The (100) surface of BaCaPb [Pnma] (film 8.8 angstroms in thickness) was studied in HSE06 (remark: doubtful: it includes the strain energy of another functional's geometry), where its E_surf equals 0.80 J/m2.
Within MACE-MPA-0 (machine-learned potential), the (100) surface of In5As2Sb3 [C2/m] (11.9 Å film) (remark: doubtful: the cells may differ in a second way, such as a distortion that only some of them made, so their differences needn't come from the stated change) is found to have an E_surf of 0.35 J/m2.
Within HSE06, the (001) surface of Sc3As2Se [Immm] (11.5 Å film) (remark: doubtful: it includes the strain energy of another functional's geometry) is found to have an E_surf of 1.65 J/m2.
The (010) surface of TiVO4 [Imm2] (film 3.8 angstroms in thickness) was studied in r2SCAN (remark: doubtful), where its E_surf equals 0.60 J/m2.
Within PET-OMAD-S (machine-learned potential), the (010) surface of Hf3Rh2CuGaAl2 [Amm2] (film 12.4 angstroms in thickness) is found to have an E_surf of 2.08 J/m2.
Within PBEsol, the (110) surface of RhCoAl2 [Fm-3m] (16.4 Å film) is found to have an E_surf of 2.16 J/m2.
The (100) surface of Rb2AgNbS4 [Fddd] (film 7.3 angstroms in thickness) was studied in HSE06 (remark: doubtful: it includes the strain energy of another functional's geometry), where its E_surf equals 0.95 J/m2.
The (100) surface of SrCo2Sb2 [I4/mmm] (8.6 Å film) was studied in r2SCAN, where its E_surf equals 0.76 J/m2.
Within LDA, the (100) surface of Zr8Cu [I4/mmm] (film 18.9 angstroms in thickness) (remark: doubtful: it includes the strain energy of another functional's geometry) is found to have an E_surf of 1.98 J/m2.
Within PBEsol, the (001) surface of Ca3InN3 [Cmcm] (film 12.5 angstroms in thickness) is found to have an E_surf of 0.65 J/m2.
The (001) surface of β-zinc molybdate (film 4.9 angstroms in thickness) was studied in r2SCAN, where its E_surf equals 0.54 J/m2.
The (001) surface of Au2Pd3Sn2 [C2/m] (19.6 Å film) was studied in r2SCAN+SOC, where its E_surf equals 0.90 J/m2.
Within PBEsol, the (100) surface of Mg2CdSe2Te [Cmc21] (film 13.0 angstroms in thickness) is found to have an E_surf of 0.43 J/m2.
The (100) surface of V5Mo2 [C2/m] (film 9.0 angstroms in thickness) was studied in PBEsol, where its E_surf equals 3.16 J/m2.
The (010) surface of Sr2SnO2S2 [C2/m] (film 7.6 angstroms in thickness) was studied in MACE-MPA-0 (machine-learned potential), where its E_surf equals 0.64 J/m2.
Within HSE06, the (11-20) surface of YCuP [P-6m2] (film 11.7 angstroms in thickness) (remark: doubtful: it includes the strain energy of another functional's geometry) is found to have an E_surf of 1.53 J/m2.